Computed values

amorphous HfO2 with 6.7 OH/nm², reaction Mo(CO)6 → Mo(CO)5* + CO, 1.19 nm² supercell, gas pressure 10 Pa | transition-state theory on ωB97M-V//r2SCAN+rVV10 (remark: r2SCAN+rVV10 missed its lab check on sticking probabilities; one patch of a glass that a learned potential made) | Arrhenius activation energy of the reaction from the adsorbed state at 250 °C: 1.15 eV | log10[k(250 °C)/s⁻¹] for the adsorbed precursor state reacting: 1.8 | base-10 logarithm of the reverse rate coefficient in s⁻¹ at 250 °C: 6.4 | log10 of the reaction probability per impingement at T = 250 °C: -8.4
C on Si's site near the interface of nitrided SiO2 on 4H-SiC(11-20), 0.9 Å into the 4H-SiC from interface 2, at a site bonded to 1 C + 2 N + 1 O | HISS (remark: one site in one model; shallow levels aren't counted) | q(E_F = E_VBM), 4H-SiC: 1 e | stable charge state at the CBM of 4H-SiC: 0.00 e
adsorbate-free Cu (111) facet | PBEsol on r2SCAN+rVV10 geometries | E_vac − E_F: 4.92 eV
a-InGaZnO (In:Ga:Zn = 10:1:1), O atom (neighbours In at 2.04 Å (which has 4 O), In at 2.07 Å (5 O), In at 2.15 Å (5 O); 2.58 Å from the defect) at an O vacancy holding one H (charge +1; as H on metal; the missing O was bonded to 3 In; nearest metals In at 2.0 Å, In at 2.3 Å, In at 2.4 Å, In at 3.1 Å and In at 3.6 Å) | LAK ΔSCF on r2SCAN geometries (remark: not checked against measurements; a learned potential made the glass; without the cell's charged background, about 0.2 eV higher per unit of positive charge) | O 1s core-level shift (CLS) from the mean O binding energy in the pristine film: 0.49 eV
hydroxylated α-cristobalite SiO2(101) (single silanols, 4.9 OH/nm²), Cl atom (in CH4Cl2HfN; bonded to Hf; one of 2 alike) of the adsorbed product of the step O-HfCl3* + MeNH2 → O-HfCl2(NHMe)* + HCl (earlier: HfCl4 binds at O-H and loses Cl as HCl), 0.61 nm⁻² coverage | r2SCAN ΔSCF on r2SCAN+rVV10 geometries (remark: not checked against measurements; the product may have lower forms) | Cl 2p3/2 binding energy shift relative to Cl bonded to Hf in gas-phase HfCl4: -1.42 eV | initial-state Cl 2p3/2 chemical shift referenced to Hf-bonded Cl in the free HfCl4 molecule: -0.88 eV | final-state contribution to the Cl 2p3/2 core-level shift relative to Cl bonded to Hf in gas-phase HfCl4: -0.54 eV
Pca2₁ Hf0.5Zr0.5O2 with 6.25% Ca on cation sites, compensated by vacancies on 3.12% of O sites, stress-free, single Hf15Zr15Ca2O62 special quasirandom structure, collective polarization reversal through the nonpolar tetragonal intermediate | HSE06 on r2SCAN+rVV10 geometries (remark: the tetragonal structure is distorted) | calculated band gap (at the transition state): 5.31 eV
the reaction RhO(Cp)* → Rh(Cp)* + O* on Rh(111) | harmonic transition-state theory on rev-vdW-DF2 (remark: this method missed its lab check on barriers) | log10 k_f(200 °C) in s⁻¹: 11.5 | log10 k_f(300 °C) in s⁻¹: 11.8 | log10 k_f(400 °C) in s⁻¹: 12.0 | log10 of the reverse rate coefficient in s⁻¹ per surface site at 300 °C, for unit coverages of the reacting species: 9.1
five-coordinate site of α-AlF3(01-12), top Al atom (originally bonded to 5 F) carrying 1 CO, simulation cell with a 1.92 nm² cross-section parallel to the surface | r2SCAN+rVV10 | Bader partial charge on the aluminum atom: 2.65 e | Q_Bader(ligands, total): 0.03 e | displacement of the Al atom toward the vacuum: 0.12 Å | shortest bond distance from the Al atom to the surface: 1.78 Å | CN of Al to the surface (remaining bonds, excluding ligands): 5
amorphous ternary oxide containing indium and gallium in a mole ratio of 3 to 1, O atom (of a hydroxyl; neighbours Ga at 1.92 Å (which has 5 O), In at 2.14 Å (6 O), In at 2.25 Å (6 O); H at 1.021 Å; 1.02 Å from the defect) at interstitial H (charge +1; as a hydroxyl; nearest metals Ga at 2.4 Å, In at 2.5 Å, Ga at 2.5 Å, In at 2.5 Å and In at 2.6 Å), broadened by 1 eV, energy scale aligned to the experimental peak of ZnO | r2SCAN with a full core hole (remark: such values missed their lab check; a learned potential made the glass; the structure isn't a minimum in HSE06) | oxygen K-edge XAS onset (0.25 Mb cross-section threshold): 533.56 eV | intensity-weighted mean energy of the O K-edge absorption (528–548 eV): 540.26 eV | O K-edge XAS peak position (1st of 4 peaks): 534.7 eV | hν at the 2nd of 4 O K-edge absorption maxima: 540.0 eV | O K-edge photoabsorption peak location (no. 3 of 4): 545.1 eV | O K-edge XANES peak energy (peak 4 of 4): 546.9 eV
amorphous Al2O3 with 7.2 OH groups/nm², surface O atom (bonded to 3 Al, and to Ti of the adsorbate; 1.8 Å below the adsorbate-free surface's top heavy atom) beside intact adsorbed TiF4, 0.90 nm⁻² coverage | r2SCAN on r2SCAN+rVV10 geometries (remark: one small patch, and a learned potential made the glass; the surface is metastable, as it has a lower form; partly dissociated, with a bond stretched by over 18%; a bond of the surface opens) | O Bader charge (ground state): -1.58 e | atoms-in-molecules (AIM) charge on O with the core vacancy present and its charge counted: -0.93 e
Sb–H bond scission on electron attachment to gas-phase SbH giving Sb⁻ and neutral H | PBE0-D3(BJ)//ωB97X-D3(BJ) (remark: not checked against measurements) | 0 K thermochemical limit for the reaction: 1.41 eV
a-InGaZnO (In:Ga:Zn = 1:1:2), O atom (bonded to 2 Ga and 1 Zn; to 1 In and 2 Ga without the defect; 3.09 Å from the defect) at an O vacancy (charge +2; the missing O was bonded to 1 In, 1 Ga and 2 Zn; nearest metals Zn at 1.8 Å, In at 2.3 Å, Zn at 2.5 Å, Zn at 3.0 Å and Ga at 3.1 Å) | r2SCAN (remark: not checked against measurements; a learned potential made the glass; includes a lasting rearrangement of the glass; without the cell's charged background, about 0.2 eV higher per unit of positive charge; with the core hole its sign may differ) | initial-state O 1s core-level shift (CLS) from the mean O binding energy in the defect-free film: 0.10 eV | O 1s binding energy shift in the initial-state approximation, relative to the same atom without the defect: -0.25 eV
non-crystalline InGaZnO4 formed by cooling at 270 kelvin per picosecond, Ga atom (bonded to 4 O; 3.82 Å from the defect) at interstitial H (charge +1; as a hydroxyl; nearest metals Zn at 2.5 Å, Zn at 2.5 Å, In at 2.7 Å, Ga at 3.0 Å and Ga at 3.0 Å) | r2SCAN (remark: such values missed their lab check; a learned potential made the glass) | C_Q(⁷¹Ga): 8.0 MHz | quadrupolar asymmetry: 0.67
gas-phase dissociative electron attachment e⁻ + RuCpMe → RuMe⁻ + Cp | ωB97M-V//ωB97X-D3(BJ) (remark: not checked against measurements; spin-contaminated) | 0 K thermochemical limit for the reaction: 3.16 eV
C solute occupying an interstice in the Σ3 (111)/[1-10] symmetric tilt GB of bcc Mo, GB area per C atom 0.17 nm², pulled perpendicular to the GB at 0 K with Poisson contraction suppressed, GBs spaced 14 Å apart in a 30-site bicrystal of minimum transverse size 4.5 Å | r2SCAN (remark: a rearranged structure's, as it gave way in part first, so it may depend much on the loading steps) | mean lateral stress (at the highest normal stress, tension positive): 24.4 GPa | shear stress on the boundary plane (at the highest normal stress): 0.0 GPa
one N atom + pristine monolayer graphene (free-standing) | HSE06-D3(BJ) on r2SCAN+rVV10 geometries (remark: r2SCAN+rVV10 missed the one such barrier measured; bonds of the sheet break open; the atom probably desorbs more easily than it passes; partly strain, at r2SCAN+rVV10's lattice constant) | barrier to cross the sheet from the site where it first adsorbs: 4.56 eV
Si(100)-2×1:H, with a single H on every dimer atom, reaction Si-H* + Si3H8 → Si-SiH2(SiH3)* + SiH4, cell footprint 1.18 nm² | HSE06-D3(BJ)//r2SCAN+rVV10 (remark: r2SCAN+rVV10 missed its lab check on barriers) | E_TS − E_IS, with the adsorbed state as initial state (IS): 2.23 eV | transition-state energy relative to the separated reactants: 1.56 eV
bare NiAl(110) surface, surface Al atom (bonded to 6 Ni and 2 Al, and to N of the adsorbate; 0.2 Å above the adsorbate-free surface's top heavy atom) beside intact adsorbed HNEtMe, 1.08 nm⁻² coverage | RPBE ΔSCF on r2SCAN+rVV10 geometries (remark: its lab check passed, but had no case like this) | ΔE_B(Al 2p3/2) relative to the substrate line: 0.29 eV
the reaction CHNH2* → CNH2* + H* on Si-terminated PtSi(011) (axes b < a < c) | harmonic transition-state theory on optB88-vdW//rev-vdW-DF2 (remark: the same calculation in rev-vdW-DF2 missed its lab check on barriers) | log10 k_f(200 °C) in s⁻¹: -3.9 | log10 k_f(300 °C) in s⁻¹: -1.0 | log10 k_f(400 °C) in s⁻¹: 1.1
aqueous species Ru(C2H3N)(H2O)5³⁺, octahedral, doublet, ligand bound by 1 N; ligand, in any protonation state: acetonitrile | B3LYP-D4/C-PCM with no outer waters | length of the ruthenium–nitrogen bond to the ligand: 1.992 Å | length of the shortest Ru–OH₂ bond: 2.025 Å | max. ruthenium–water bond length r(Ru–O_w): 2.099 Å
Al(CH3)2ClF + TiF3 → Ti(CH3)F3 + Al(CH3)ClF reaction with all species adsorbed on Al-terminated Al3Ti(110) | harmonic transition-state theory on RPBE//rev-vdW-DF2 (remark: a lower minimum lies just before the saddle) | base-10 logarithm of the per-site forward rate constant in s⁻¹ at 200 °C and unit coverages: -2.3 | base-10 logarithm of the per-site forward rate constant in s⁻¹ at 300 °C and unit coverages: 0.3 | base-10 logarithm of the per-site forward rate constant in s⁻¹ at 400 °C and unit coverages: 2.1
anatase TiO2 with 2 Gd for Ti and 1 O vacancy in 16 formula units, lowest arrangement found, stress-free, space group P1, the ideal anatase cell's axes a ≤ b | PBEsol (remark: not checked against measurements; the anatase cell is probably only metastable; the cell is polar, so this may be a frozen ferroelectric's response; includes local shifts around the defects) | ionic dipole moment per unit volume from formal charges: 6.4 μC cm⁻²
uncovered W(100) substrate, one impact of a neutral 8 eV He atom, incident along the normal, on a line that passes 1.81 Å from W at the top and 1.89 Å from W at the top, slab at 0 K | r2SCAN molecular dynamics (remark: not checked against measurements; one trajectory, not a mean) | KE of reflected He: 6.24 eV | final-to-initial energy ratio of scattered He: 77.9 % | angle of reflection θ_r of He relative to the normal: 12 degrees | angular deflection of the scattered helium from its initial direction: 168 degrees
decomposition of adsorbed acetylacetonate to CH3C(O)CHC(CH2)O* and H* over Co(0001), acac: acetylacetonate | r2SCAN+rVV10//rev-vdW-DF2 (remark: not checked against measurements) | ΔE_r (each adsorbed species calculated separately): -0.06 eV